hybrid DFT (HSE06) run on rutile TiO2 (P4_2/mnm), point defect Tc_Ti, charge -2, spin 3/2, about Cs symmetry, nucleus: O with 2 Ti at 1.86 to 1.95 Å and 1 Tc at 2.06 Å, 2.06 Å from the atom with the most spin, mean of 2 alike (remark: this charge is never the stable one) finished: ¹⁷O A_iso = -0.76 MHz, ¹⁷O anisotropic hfi parameter (A∥ − a)/2 = -1.69 MHz, oxygen-17 quadrupole coupling constant (QCC) = -2.60 MHz, EFG asymmetry (V_xx − V_yy)/V_zz = 0.68, integrated spin magnetization in the atom's Voronoi volume = 0.037 electrons, l = 1 component of the spin population in the atom's PAW sphere = 0.017 electrons
hybrid DFT (HSE06) run on monoclinic HfO2 (P2_1/c), W_Hf–Al_Hf center, charge 0, spin 1/2, about C1 symmetry, nucleus: O with 1 W at 1.96 Å and 2 Hf at 2.13 to 2.17 Å, 1.96 Å from the atom with the most spin finished: ¹⁷O A_iso = 0.62 MHz, ¹⁷O anisotropic hfi parameter (A∥ − a)/2 = -7.20 MHz, oxygen-17 quadrupole coupling constant (QCC) = -3.74 MHz, EFG asymmetry (V_xx − V_yy)/V_zz = 0.89, integrated spin magnetization in the atom's Voronoi volume = 0.044 electrons, l = 1 component of the spin population in the atom's PAW sphere = 0.017 electrons
hybrid DFT (HSE06) run on HfZrO4 (Pc), La on Zr's site next to a vacancy of O, polar orthorhombic phase, Hf and Zr in alternate (001) planes, charge 0, spin 1/2, on the O site with 1 Hf and 2 Zr at a mean 2.11 Å, about C1 symmetry, nucleus: O with 2 Zr at 2.05 to 2.28 Å and 2 Hf at 2.13 to 2.25 Å, 5.48 Å from the atom with the most spin finished: ¹⁷O A_iso = -9.37 MHz, ¹⁷O anisotropic hfi parameter (A∥ − a)/2 = -1.66 MHz, oxygen-17 quadrupole coupling constant (QCC) = -1.09 MHz, EFG asymmetry (V_xx − V_yy)/V_zz = 0.15, integrated spin magnetization in the atom's Voronoi volume = 0.011 electrons, net s-electron spin within the atom's projector augmented-wave sphere = 0.001 electrons
DD-PBE0 on HSE06 geometries run on alpha-quartz SiO2 (P3_221), Cu_i–Hf_Si center, charge +2, spin 1/2, about C1 symmetry, nucleus: O with 1 Si at 1.65 Å, 1 Hf at 2.00 Å and 1 Cu at 2.08 Å, 2.08 Å from the atom with the most spin finished: ¹⁷O A_iso = -31.0 MHz, ¹⁷O anisotropic hfi parameter (A∥ − a)/2 = -7.84 MHz, oxygen-17 quadrupole coupling constant (QCC) = 3.47 MHz, integrated spin magnetization in the atom's Voronoi volume = 0.038 electrons